We ran r2SCAN+rVV10 on ZnEt2 adsorbed on a free monolayer of MoS2 (coverage 0.72 per nm², intact) and found that its d_min(Zn_ads···S_surf), nonbonded is 3.56 Å.